First-principles data

| compound | space group | method | result |
|---|---|---|---|
| K2Li2PuO4 | C2/m | r2SCAN meta-GGA | nearest neighbours (Li–O) 1.94 Å; nearest neighbours (Pu–O) 2.21 Å; nearest neighbours (K–O) 2.82 Å |
| KGdO2 | R-3m | r2SCAN meta-GGA | nearest neighbours (Gd–O) 2.34 Å; nearest neighbours (K–O) 2.80 Å |
| La4Pt2Ag5 | P2/m | r2SCAN meta-GGA | nearest neighbours (Ag–Ag) 2.82 Å; nearest neighbours (Pt–Ag) 2.85 Å; nearest neighbours (La–Pt) 2.90 Å |
| La4Mg3Rh2 | P2/m | r2SCAN meta-GGA | nearest neighbours (La–Rh) 2.77 Å; nearest neighbours (Mg–Rh) 3.05 Å |
| Cs2CdGeCl6 | Fm-3m | r2SCAN+rVV10 | nearest neighbours (Cd–Cl) 2.61 Å; nearest neighbours (Ge–Cl) 2.62 Å; nearest neighbours (Cs–Cl) 3.70 Å |
| C10H7O5W | P-1 | r2SCAN+rVV10 | nearest neighbours (H–C) 1.08 Å; nearest neighbours (C–O) 1.15 Å; nearest neighbours (C–C) 1.42 Å; nearest neighbours (W–C) 1.95 Å |
| MnNi2PdN | P4/mmm | r2SCAN meta-GGA | nearest neighbours (Ni–N) 1.89 Å; nearest neighbours (Mn–N) 1.97 Å; nearest neighbours (Mn–Pd) 2.68 Å |
| MgRh4Sn6 | I-42m | r2SCAN meta-GGA | nearest neighbours (Rh–Sn) 2.58 Å; nearest neighbours (Mg–Rh) 3.13 Å |
| RbBiSiTe4 | P21/m | r2SCAN+rVV10 | nearest neighbours (Si–Te) 2.48 Å; nearest neighbours (Bi–Te) 3.05 Å; nearest neighbours (Rb–Te) 3.54 Å |
| Ni3Ir2 | R-3m | r2SCAN meta-GGA | nearest neighbours (Ni–Ni) 2.47 Å; nearest neighbours (Ni–Ir) 2.59 Å |
| Ti7As4 | C2/m | r2SCAN meta-GGA | nearest neighbours (Ti–As) 2.50 Å |
| La2Pt2In | P4/mbm | r2SCAN meta-GGA | nearest neighbours (Pt–Pt) 2.92 Å; nearest neighbours (La–Pt) 2.95 Å; nearest neighbours (Pt–In) 3.11 Å |
| Mg2RuGa | P63/mmc | r2SCAN meta-GGA | nearest neighbours (Ru–Ga) 2.50 Å; nearest neighbours (Mg–Ru) 2.86 Å |
| ZrPtAuIn | F-43m | r2SCAN meta-GGA | nearest neighbours (Pt–In) 2.90 Å; nearest neighbours (Zr–Au) 2.90 Å |
| Mn7V5O16 | P21/c | r2SCAN+U | nearest neighbours (Mn–O) 1.94 Å; nearest neighbours (V–O) 1.98 Å |
| Sc3Pt2AuIn3 | P-62m | r2SCAN meta-GGA | nearest neighbours (Au–In) 2.77 Å; nearest neighbours (Pt–In) 2.78 Å; nearest neighbours (Sc–Pt) 2.92 Å |
| LiReF6 | R-3 | r2SCAN meta-GGA | nearest neighbours (Re–F) 1.89 Å; nearest neighbours (Li–F) 2.01 Å |
| ordered Hf0.5Ti0.5Rh | Cmcm | r2SCAN meta-GGA | nearest neighbours (Ti–Rh) 2.65 Å; nearest neighbours (Hf–Rh) 2.74 Å |
| K3TlF6 | P21/c | r2SCAN meta-GGA | nearest neighbours (Tl–F) 2.17 Å; nearest neighbours (K–F) 2.55 Å |
| Hg4Br | C2/m | r2SCAN+rVV10 | nearest neighbours (Hg–Hg) 2.78 Å; nearest neighbours (Hg–Br) 3.02 Å |
| Fr2NaAl3F12 | R-3m | r2SCAN meta-GGA | nearest neighbours (Al–F) 1.76 Å; nearest neighbours (Na–F) 2.28 Å; nearest neighbours (Fr–F) 3.09 Å |
| Eu2Zn2P3 | C2/m | r2SCAN meta-GGA | nearest neighbours (P–P) 2.29 Å; nearest neighbours (Zn–P) 2.41 Å; nearest neighbours (Eu–P) 2.93 Å |
| Y2ZnGe | P21/m | r2SCAN meta-GGA | nearest neighbours (Zn–Ge) 2.59 Å; nearest neighbours (Y–Ge) 3.02 Å |
| NaLuCr2O8 | I-4m2 | r2SCAN meta-GGA | nearest neighbours (Cr–O) 1.64 Å; nearest neighbours (Lu–O) 2.28 Å; nearest neighbours (Na–O) 2.32 Å |